Relaxed structures from a DFT study of these cases:
- tetrakis(ethylmethylamido)hafnium adsorbed on amorphous InGaZnO4 with 6.9 OH per nm²
- the reaction O-H* + Hf(NEtMe)4 → O-Hf(NEtMe)3* + HNEtMe (Hf(NEtMe)4 = tetrakis(ethylmethylamido)hafnium) on amorphous InGaZnO4 with 6.9 OH per nm²
- the reaction Hf(NEtMe)4 → Hf(NEtMe)3* + NEtMe* (Hf(NEtMe)4 = tetrakis(ethylmethylamido)hafnium) on amorphous InGaZnO4 with 6.9 OH per nm²

They can include metastable forms and reference structures, such as a clean host or a free molecule. Learned potentials proposed many of the starting structures, and made any amorphous part.

A slab (C9Ga24H51HfIn24N3O110Zn24), relaxed in r2SCAN+rVV10 with the first 98 atoms held:
246
Lattice="15.4868 0 0 -0.1021 15.0352 0 0 0 35" pbc="T T F"
H 13.029 4.179 6.038
H 4.184 5.554 6
H 5.234 11.696 6.038
H 11.877 13.072 6
O 13.683 4.069 6.732
H 7.177 4.803 6.737
O 5.889 11.587 6.732
H 14.869 12.321 6.737
O 13.054 0.759 7.05
O 4.207 5.426 6.95
O 5.259 8.277 7.05
O 11.899 12.943 6.95
H 0.749 6.621 7.134
H 8.441 14.139 7.134
O 7.815 4.482 7.381
O 0.02 12 7.381
H 9.416 5.014 7.561
H 1.622 12.531 7.561
Zn 7.619 2.545 7.902
Zn 15.311 10.063 7.902
O 5.814 2.281 8.016
Zn 14.177 5.475 8.03
O 0.263 6.619 7.963
O 13.507 9.799 8.016
Zn 6.383 12.993 8.03
O 7.955 14.137 7.963
In 13.474 2.422 8.124
Zn 4.81 3.883 8.088
Ga 4.793 6.894 8.071
In 5.679 9.94 8.124
Zn 12.502 11.401 8.088
Ga 12.486 14.412 8.071
O 10.193 4.968 8.162
O 2.399 12.485 8.162
O 9.234 1.816 8.442
O 1.44 9.334 8.442
O 5.685 5.521 9.051
O 12.799 6.346 9.114
O 13.377 13.039 9.051
O 5.005 13.863 9.114
O 3.44 1.095 9.243
Ga 9.948 3.357 9.173
Zn 7.566 5.383 9.236
O 11.132 8.613 9.243
Ga 2.154 10.875 9.173
Zn 15.258 12.901 9.236
O 14.334 3.949 9.269
O 6.54 11.467 9.269
O 11.721 3.012 9.376
O 3.424 4.023 9.447
H 2.582 4.517 9.396
In 10.544 6.698 9.402
O 3.927 10.53 9.376
O 11.116 11.54 9.447
H 10.275 12.035 9.396
In 2.75 14.216 9.402
O 3.55 7.158 9.45
O 11.243 14.675 9.45
In 5.529 0.868 9.578
In 1.426 7.387 9.645
In 13.221 8.385 9.578
In 9.118 14.905 9.645
O 13.867 1.059 9.787
O 6.073 8.577 9.787
O 8.496 6.919 9.881
O 0.701 14.437 9.881
O 8.463 3.826 10.243
O 0.668 11.343 10.243
O 7.379 0.467 10.582
In 12.734 4.636 10.6
O 1.461 5.46 10.619
O 15.071 7.985 10.582
In 4.939 12.153 10.6
O 9.153 12.978 10.619
Ga 15.463 0.855 10.681
O 1.015 2.371 10.734
Zn 0.083 4.048 10.749
Ga 7.668 8.373 10.681
O 8.707 9.889 10.734
Zn 7.775 11.566 10.749
In 12.019 1.399 10.783
In 4.501 5.53 10.838
In 4.225 8.917 10.783
In 12.194 13.047 10.838
In 3.087 2.375 10.89
In 10.779 9.893 10.89
O 10.985 5.633 11.12
O 3.19 13.151 11.12
O 5.166 2.21 11.183
O 12.858 9.728 11.183
O 9.916 1.225 11.385
Zn 8.12 2.108 11.381
O 2.121 8.743 11.385
Zn 0.326 9.626 11.381
Zn 7.973 4.783 11.968
O 14.294 5.046 11.964
Zn 0.179 12.3 11.968
O 6.499 12.564 11.964
O 6.311 5.75 11.879
O 14.003 13.247 11.884
O 12.476 3.008 11.97
O 4.673 10.517 11.977
O 2.74 0.618 12.109
O 10.441 8.154 12.136
O 3.539 4.277 12.196
O 11.228 11.801 12.212
Zn 14.945 6.863 12.269
Zn 7.153 14.391 12.302
Ga 1.918 5.07 12.426
Ga 9.603 12.602 12.434
O 11.988 14.94 12.429
O 15.098 0.85 12.518
O 4.271 7.422 12.486
O 7.305 8.355 12.529
O 7.462 2.977 12.906
Ga 10.614 6.37 12.879
O 15.157 10.498 12.902
Ga 2.802 13.885 12.869
Ga 2.537 8.014 13.047
Ga 10.37 0.491 13.105
Ga 6.077 7.102 13.107
Ga 13.776 14.622 13.085
O 0.933 3.687 13.171
O 1.34 6.637 13.195
O 8.6 11.239 13.19
O 9.033 14.169 13.215
In 5.43 2.315 13.263
O 9.217 5.162 13.321
In 13.133 9.811 13.278
O 1.417 12.679 13.327
In 1.452 1.592 13.436
In 9.142 9.147 13.46
In 13.241 3.894 13.603
In 5.451 11.394 13.614
O 6.244 0.359 13.664
O 14.022 7.884 13.668
O 12.082 5.679 13.91
O 4.229 13.124 13.874
O 10.213 1.957 14.209
Zn 8.932 3.372 14.156
Zn 1.128 10.884 14.17
O 2.302 9.343 14.266
O 3.522 2.265 14.515
O 9.758 7.344 14.466
O 11.212 9.746 14.533
O 2.027 14.884 14.491
O 5.425 3.992 14.623
Ga 13.471 6.563 14.797
O 13.237 11.29 14.849
Ga 5.5 14.1 14.77
O 14.382 14.471 14.822
O 6.532 6.966 14.888
O 13.068 2.362 15.03
Ga 0.637 4.108 14.961
O 14.5 4.98 14.993
O 5.162 9.848 15.038
Ga 8.246 11.631 14.991
O 6.648 12.57 15.024
H 6.265 4.15 15.102
Zn 8.428 6.156 15.211
Zn 0.742 13.631 15.219
H 0.583 7.806 15.3
H 14.094 11.429 15.307
O 11.4 14.869 15.332
O 0.709 2.297 15.443
O 2.265 4.878 15.42
O 8.299 9.81 15.408
Ga 11.458 1.669 15.556
Ga 3.823 3.781 15.63
O 9.866 12.219 15.571
Zn 14.569 1.355 15.74
O 8.032 4.289 15.662
Zn 6.693 8.877 15.729
Ga 3.512 9.335 15.679
Ga 11.559 11.201 15.753
O 0.345 11.771 15.753
In 2.797 0.931 16.144
O 0.499 7.294 16.114
O 3.541 7.528 16.102
In 10.629 8.254 16.083
Zn 13.153 13.95 16.2
O 12.595 7.293 16.294
O 4.623 14.842 16.251
Zn 5.279 6.604 16.39
Ga 2.086 6.442 16.481
H 0.846 11.469 16.525
Ga 10.452 13.729 16.463
H 8.191 4.016 16.57
H 13.191 7.827 16.833
O 2.786 10.464 16.904
O 11.968 12.68 16.91
H 5.319 0.093 16.957
O 4.64 4.954 17.011
O 9.193 7.031 17.025
O 1.342 14.613 17.024
H 6.067 2.561 17.135
H 3.371 11.204 17.094
O 10.866 2.071 17.226
O 3.283 2.651 17.244
O 11.363 9.9 17.186
O 14.026 0.367 17.333
O 6.347 7.928 17.422
H 7.228 0.447 17.508
H 11.123 2.942 17.537
H 14.788 5.822 17.539
H 1.008 3.91 17.622
H 8.496 7.437 17.557
O 9.334 14.51 17.606
H 0.643 14.922 17.614
H 9.717 0.393 17.736
H 13.398 0.791 17.927
H 11.042 10.248 18.022
C 6.526 2.424 18.121
H 7.512 2.924 18.077
H 5.86 8.413 18.094
N 2.031 5.635 18.231
C 6.773 0.937 18.373
C 0.922 4.669 18.409
C 14.988 5.227 18.43
H 14.276 4.399 18.452
Hf 3.929 3.974 18.603
H 5.836 0.442 18.659
H 1.056 7.372 19.028
N 5.693 3.051 19.133
H 7.47 0.767 19.192
C 1.916 6.721 19.221
H 2.812 7.344 19.187
H 14.808 5.844 19.311
H 1.093 4.14 19.362
H 4.863 5.975 20.051
H 1.819 6.309 20.229
C 6.335 2.962 20.432
H 7.352 3.383 20.403
N 3.528 4.433 20.575
H 6.429 1.926 20.781
C 4.326 5.586 20.936
H 2.022 3.17 21.23
H 5.759 3.498 21.177
H 3.722 6.42 21.323
C 2.691 3.935 21.643
H 5.108 5.374 21.678
H 2.035 4.741 22.02
H 4.04 2.473 22.508
C 3.442 3.328 22.827
H 4.11 4.055 23.293
H 2.739 2.991 23.591

A slab (C9Ga24H51HfIn24N3O110Zn24), relaxed in r2SCAN+rVV10 with the first 98 atoms held:
246
Lattice="15.4868 0 0 -0.1021 15.0352 0 0 0 35" pbc="T T F"
H 13.029 4.179 6.038
H 4.184 5.554 6
H 5.234 11.696 6.038
H 11.877 13.072 6
O 13.683 4.069 6.732
H 7.177 4.803 6.737
O 5.889 11.587 6.732
H 14.87 12.321 6.737
O 13.054 0.759 7.05
O 4.207 5.426 6.95
O 5.259 8.277 7.05
O 11.899 12.943 6.95
H 0.749 6.621 7.134
H 8.441 14.138 7.134
O 7.815 4.482 7.381
O 0.02 12 7.381
H 9.416 5.014 7.561
H 1.622 12.532 7.561
Zn 7.619 2.545 7.902
Zn 15.311 10.063 7.902
O 5.814 2.281 8.016
Zn 14.177 5.475 8.03
O 0.263 6.619 7.963
O 13.507 9.799 8.016
Zn 6.383 12.993 8.03
O 7.955 14.137 7.963
In 13.474 2.422 8.124
Zn 4.81 3.884 8.088
Ga 4.793 6.894 8.071
In 5.679 9.94 8.124
Zn 12.502 11.401 8.088
Ga 12.486 14.412 8.071
O 10.194 4.968 8.162
O 2.399 12.485 8.162
O 9.234 1.816 8.442
O 1.44 9.334 8.442
O 5.685 5.521 9.051
O 12.799 6.346 9.114
O 13.377 13.039 9.051
O 5.005 13.863 9.114
O 3.44 1.095 9.243
Ga 9.948 3.357 9.173
Zn 7.566 5.383 9.236
O 11.132 8.613 9.243
Ga 2.154 10.875 9.173
Zn 15.258 12.901 9.236
O 14.334 3.949 9.269
O 6.54 11.467 9.269
O 11.721 3.012 9.376
O 3.424 4.023 9.447
H 2.582 4.517 9.396
In 10.544 6.698 9.402
O 3.55 7.158 9.45
O 3.927 10.53 9.376
O 11.116 11.54 9.447
H 10.275 12.035 9.396
In 2.75 14.216 9.402
O 11.243 14.676 9.45
In 5.529 0.868 9.578
In 1.426 7.387 9.645
In 13.221 8.385 9.578
In 9.118 14.905 9.645
O 13.868 1.059 9.787
O 6.073 8.577 9.787
O 8.496 6.919 9.881
O 0.701 14.436 9.881
O 8.463 3.826 10.243
O 0.668 11.343 10.243
O 7.379 0.467 10.582
In 12.734 4.636 10.6
O 1.461 5.46 10.619
O 15.071 7.985 10.582
In 4.939 12.154 10.6
O 9.153 12.978 10.619
Ga 15.463 0.855 10.681
O 1.015 2.371 10.734
Zn 0.083 4.048 10.749
Ga 7.668 8.372 10.681
O 8.707 9.889 10.734
Zn 7.775 11.566 10.749
In 12.019 1.399 10.783
In 4.501 5.53 10.838
In 4.225 8.917 10.783
In 12.194 13.047 10.838
In 3.087 2.375 10.89
In 10.779 9.893 10.89
O 10.985 5.633 11.12
O 3.19 13.151 11.12
O 5.166 2.21 11.183
O 12.858 9.728 11.183
O 9.916 1.225 11.385
Zn 8.12 2.108 11.381
O 2.121 8.743 11.385
Zn 0.326 9.626 11.381
Zn 7.973 4.783 11.968
O 14.294 5.046 11.964
Zn 0.179 12.3 11.968
O 6.499 12.564 11.964
O 6.31 5.742 11.875
O 14.005 13.247 11.881
O 12.483 3.007 11.965
O 4.681 10.518 11.973
O 2.726 0.616 12.1
O 10.445 8.151 12.133
O 3.534 4.293 12.204
O 11.226 11.798 12.212
Zn 14.931 6.866 12.269
Zn 7.161 14.389 12.295
Ga 1.907 5.08 12.429
Ga 9.6 12.595 12.437
O 11.992 14.936 12.424
O 15.103 0.854 12.52
O 4.28 7.424 12.475
O 7.31 8.351 12.528
O 7.463 2.98 12.902
Ga 10.61 6.368 12.875
O 15.149 10.494 12.903
Ga 2.804 13.891 12.87
Ga 10.375 0.482 13.106
Ga 6.081 7.097 13.097
Ga 2.557 8.027 13.056
Ga 13.782 14.624 13.082
O 0.938 3.716 13.217
O 1.352 6.651 13.219
O 8.591 11.226 13.186
O 9.033 14.164 13.212
In 5.435 2.31 13.26
O 9.209 5.167 13.324
In 13.128 9.809 13.284
O 1.411 12.689 13.33
In 1.46 1.609 13.443
In 9.147 9.141 13.454
In 13.242 3.882 13.604
In 5.456 11.405 13.604
O 6.256 0.359 13.655
O 14.007 7.868 13.677
O 12.064 5.659 13.902
O 4.234 13.139 13.888
Zn 8.936 3.366 14.15
O 10.222 1.963 14.189
O 2.369 9.422 14.208
Zn 1.118 10.883 14.166
O 3.505 2.281 14.459
O 9.764 7.342 14.467
O 11.21 9.75 14.534
O 2.036 14.887 14.487
O 5.473 3.929 14.685
Ga 13.426 6.552 14.803
Ga 5.531 14.1 14.771
O 14.372 14.452 14.822
O 6.555 6.932 14.871
O 13.227 11.3 14.858
O 13.072 2.342 15.021
Ga 0.601 4.098 15.016
O 14.464 4.975 15.016
O 5.217 9.869 15.034
Ga 8.238 11.609 14.99
O 6.658 12.567 15.019
H 0.544 7.486 15.106
H 6.315 4.068 15.169
Zn 8.445 6.128 15.196
Zn 0.74 13.627 15.205
H 14.085 11.434 15.316
O 11.366 14.87 15.31
O 0.694 2.274 15.446
O 8.317 9.789 15.418
Ga 11.453 1.673 15.545
O 9.854 12.217 15.546
Ga 3.844 3.739 15.643
O 2.179 4.808 15.647
Ga 3.56 9.34 15.626
O 8.079 4.258 15.695
Zn 6.711 8.839 15.72
Zn 14.565 1.33 15.754
Ga 11.543 11.211 15.753
O 0.346 11.76 15.752
O 3.587 7.501 15.857
O 0.535 7.27 16.049
In 2.837 0.903 16.133
In 10.598 8.272 16.091
Zn 13.11 13.946 16.177
Zn 5.275 6.525 16.323
O 12.562 7.292 16.299
O 4.703 14.873 16.271
Ga 10.398 13.742 16.438
Ga 2.15 6.514 16.466
H 0.819 11.46 16.54
H 8.349 4.006 16.584
H 13.166 7.822 16.834
H 5.413 0.26 16.887
O 11.915 12.7 16.914
O 4.45 4.983 17.004
O 9.182 7.019 17.028
O 2.835 10.312 16.978
O 1.395 14.558 16.993
O 10.84 2.113 17.196
O 3.425 2.593 17.187
O 11.347 9.912 17.19
H 3.389 11.064 17.21
O 13.961 0.354 17.325
O 6.318 7.868 17.387
H 11.218 2.927 17.541
H 8.468 7.415 17.546
O 9.194 14.525 17.496
H 9.574 0.4 17.669
H 0.785 14.81 17.694
H 13.331 0.792 17.907
H 11.016 10.269 18.019
H 0.861 2.167 18.087
H 6.802 3.716 18.063
H 0.282 8.132 18.131
H 5.835 8.357 18.058
H 0.233 5.57 18.375
N 2.241 6.163 18.396
Hf 3.347 4.111 18.54
H 4.16 6.966 18.771
H 8.045 4.706 18.863
H 2.875 8.172 18.858
C 7.177 4.061 19.03
C 0.872 6.218 18.983
C 3.127 7.131 19.083
C 0.256 7.608 19.086
C 0.745 2.336 19.163
H 5.858 5.735 19.16
H 15.248 2.826 19.291
H 14.7 7.507 19.396
H 15.413 0.357 19.48
N 1.803 3.225 19.603
H 7.508 3.193 19.602
C 6.069 4.834 19.743
H 1.675 0.48 19.783
H 0.757 8.22 19.838
C 0.715 0.992 19.889
N 4.835 4.071 19.921
H 0.908 5.774 19.982
H 3.076 6.985 20.168
H 6.426 5.178 20.725
H 5.792 2.406 20.834
H 0.512 1.113 20.954
C 4.951 3.092 20.99
C 1.636 3.614 20.993
H 4.047 2.487 21.052
H 0.624 4.004 21.189
H 2.352 4.397 21.268
H 1.8 2.783 21.692
H 5.103 3.582 21.963

A slab (C12Ga24H60HfIn24N4O110Zn24), relaxed in r2SCAN+rVV10 with the first 98 atoms held:
259
Lattice="15.4868 0 0 -0.1021 15.0352 0 0 0 35" pbc="T T F"
H 13.029 4.179 6.038
H 4.184 5.554 6
H 5.234 11.696 6.038
H 11.877 13.072 6
O 13.683 4.069 6.732
H 7.177 4.803 6.737
O 5.889 11.587 6.732
H 14.87 12.321 6.737
O 13.054 0.759 7.05
O 4.207 5.426 6.95
O 5.259 8.277 7.05
O 11.899 12.943 6.95
H 0.749 6.621 7.134
H 8.441 14.138 7.134
O 7.815 4.482 7.381
O 0.02 12 7.381
H 9.416 5.014 7.561
H 1.622 12.532 7.561
Zn 7.619 2.545 7.902
Zn 15.311 10.063 7.902
O 5.814 2.281 8.016
Zn 14.177 5.475 8.03
O 0.263 6.619 7.963
O 13.507 9.799 8.016
Zn 6.383 12.993 8.03
O 7.955 14.137 7.963
In 13.474 2.422 8.124
Zn 4.81 3.884 8.088
Ga 4.793 6.894 8.071
In 5.679 9.94 8.124
Zn 12.502 11.401 8.088
Ga 12.486 14.412 8.071
O 10.194 4.968 8.162
O 2.399 12.485 8.162
O 9.234 1.816 8.442
O 1.44 9.334 8.442
O 5.685 5.521 9.051
O 12.799 6.346 9.114
O 13.377 13.039 9.051
O 5.005 13.863 9.114
O 3.44 1.095 9.243
Ga 9.948 3.357 9.173
Zn 7.566 5.383 9.236
O 11.132 8.613 9.243
Ga 2.154 10.875 9.173
Zn 15.258 12.901 9.236
O 14.334 3.949 9.269
O 6.54 11.467 9.269
O 11.721 3.012 9.376
O 3.424 4.023 9.447
H 2.582 4.517 9.396
In 10.544 6.698 9.402
O 3.55 7.158 9.45
O 3.927 10.53 9.376
O 11.116 11.54 9.447
H 10.275 12.035 9.396
In 2.75 14.216 9.402
O 11.243 14.676 9.45
In 5.529 0.868 9.578
In 1.426 7.387 9.645
In 13.221 8.385 9.578
In 9.118 14.905 9.645
O 13.868 1.059 9.787
O 6.073 8.577 9.787
O 8.496 6.919 9.881
O 0.701 14.436 9.881
O 8.463 3.826 10.243
O 0.668 11.343 10.243
O 7.379 0.467 10.582
In 12.734 4.636 10.6
O 1.461 5.46 10.619
O 15.071 7.985 10.582
In 4.939 12.154 10.6
O 9.153 12.978 10.619
Ga 15.463 0.855 10.681
O 1.015 2.371 10.734
Zn 0.083 4.048 10.749
Ga 7.668 8.372 10.681
O 8.707 9.889 10.734
Zn 7.775 11.566 10.749
In 12.019 1.399 10.783
In 4.501 5.53 10.838
In 4.225 8.917 10.783
In 12.194 13.047 10.838
In 3.087 2.375 10.89
In 10.779 9.893 10.89
O 10.985 5.633 11.12
O 3.19 13.151 11.12
O 5.166 2.21 11.183
O 12.858 9.728 11.183
O 9.916 1.225 11.385
Zn 8.12 2.108 11.381
O 2.121 8.743 11.385
Zn 0.326 9.626 11.381
Zn 7.973 4.783 11.968
O 14.294 5.046 11.964
Zn 0.179 12.3 11.968
O 6.499 12.564 11.964
O 6.33 5.766 11.853
O 13.988 13.22 11.898
O 12.499 3.001 11.969
O 4.697 10.519 11.97
O 2.729 0.629 12.109
O 10.367 8.146 12.101
O 3.558 4.275 12.214
Zn 15.026 6.822 12.249
O 11.208 11.801 12.187
Zn 7.169 14.39 12.289
Ga 1.933 5.065 12.435
O 4.3 7.415 12.418
O 11.977 14.943 12.449
O 15.084 0.827 12.521
O 7.296 8.426 12.529
Ga 9.61 12.632 12.467
O 7.416 2.997 12.88
Ga 10.576 6.389 12.852
O 15.147 10.505 12.909
Ga 2.769 13.891 12.855
Ga 10.374 0.522 13.11
Ga 6.093 7.129 13.062
Ga 2.586 7.995 13.084
Ga 13.759 14.599 13.093
O 0.9 3.716 13.162
O 1.375 6.631 13.211
O 9.048 14.199 13.247
In 5.399 2.309 13.281
O 9.197 5.178 13.329
In 13.219 9.671 13.252
O 1.398 12.671 13.327
In 1.438 1.627 13.433
In 9.141 9.205 13.47
O 8.75 11.351 13.497
O 6.246 0.365 13.609
In 13.223 3.912 13.604
O 14.041 7.787 13.613
In 5.436 11.413 13.61
O 12 5.659 13.919
O 4.197 13.148 13.861
O 10.22 2.051 14.098
Zn 8.855 3.362 14.142
Zn 1.161 10.878 14.146
O 2.44 9.47 14.152
O 9.723 7.38 14.45
O 11.277 9.67 14.356
O 1.926 14.867 14.439
O 3.488 2.245 14.509
Ga 5.499 14.119 14.725
Ga 13.368 6.565 14.762
O 6.663 6.921 14.801
O 5.504 3.792 14.87
O 14.252 14.401 14.851
Ga 0.551 4.098 14.968
O 14.458 5.047 15.011
O 5.271 9.859 15.043
O 6.596 12.591 14.99
O 13.01 2.475 15.128
Zn 8.485 6.056 15.158
Zn 0.658 13.614 15.22
H 6.358 3.887 15.345
Ga 8.193 11.669 15.269
O 0.62 2.283 15.381
O 3.724 7.37 15.375
O 13.561 10.362 15.386
O 2.16 4.734 15.512
Ga 3.629 9.208 15.543
O 8.382 9.801 15.527
O 11.388 0.092 15.573
Ga 11.326 1.904 15.57
Ga 11.808 10.922 15.595
H 14.344 10.928 15.594
O 11.53 12.65 15.648
Zn 14.488 1.332 15.652
Ga 3.807 3.691 15.747
O 8.084 4.208 15.744
Zn 6.766 8.802 15.721
O 0.392 11.719 15.764
In 2.861 0.758 16.075
In 10.545 8.21 16.103
Zn 5.432 6.378 16.184
O 12.605 7.476 16.231
O 4.733 14.947 16.19
Zn 12.93 14.102 16.314
H 13.171 8.237 16.435
H 8.614 3.911 16.498
Ga 2.709 6.234 16.451
H 0.873 11.458 16.559
Ga 10.361 13.829 16.624
O 8.873 12.547 16.766
H 7.246 1.665 16.934
O 10.36 2.671 16.929
O 4.207 5.167 16.93
H 5.435 0.023 16.989
O 9.242 6.864 17.03
O 2.726 9.721 17.036
O 1.459 14.452 17.036
O 11.052 9.992 17.129
H 4.152 11.976 17.133
O 3.459 2.443 17.197
O 8.925 14.995 17.187
O 14.423 0.307 17.289
H 9.262 0.89 17.324
O 6.399 7.709 17.317
H 5.817 10.375 17.276
H 10.259 10.477 17.403
H 0.661 14.853 17.427
H 10.867 3.243 17.513
O 1.494 7.007 17.498
H 8.497 7.223 17.532
H 1.705 7.951 17.562
H 5.782 2.187 17.749
H 3.24 10.22 17.675
C 6.748 1.69 17.907
H 2.978 2.83 17.934
H 7.399 10.722 17.976
H 4.291 13.499 17.958
H 14.074 0.748 18.064
H 5.935 8.089 18.068
C 6.323 10.873 18.117
N 5.971 12.278 18.134
C 4.532 12.445 18.059
Hf 7.556 13.603 18.145
N 11.735 13.904 18.056
H 11.882 0.948 18.21
H 12.075 11.832 18.235
N 6.507 0.305 18.343
H 7.667 3.545 18.518
C 11.945 0.08 18.876
C 7.569 2.521 18.887
C 11.988 12.715 18.867
H 8.572 2.112 19.022
H 6.051 10.335 19.038
H 4.534 0.566 19.11
H 2.696 12.087 19.141
H 12.944 0.084 19.339
C 3.766 11.906 19.267
C 5.538 0.263 19.442
H 3.913 10.834 19.432
H 12.931 12.823 19.419
H 9.923 0.303 19.599
H 8.802 11.296 19.571
H 11.194 12.521 19.597
H 7.089 2.581 19.866
H 5.362 14.288 19.852
C 10.934 0.257 19.993
N 8.27 13.259 20.021
H 4.09 12.411 20.181
H 5.824 0.925 20.265
H 11.143 1.183 20.534
C 8.622 11.917 20.457
H 10.875 14.471 20.709
H 8.056 0.152 20.794
H 6.585 11.339 20.908
H 9.583 11.945 20.999
C 8.065 14.158 21.14
C 7.579 11.24 21.347
H 7.808 10.179 21.465
H 7.169 13.909 21.724
H 8.922 14.134 21.829
H 7.555 11.685 22.343
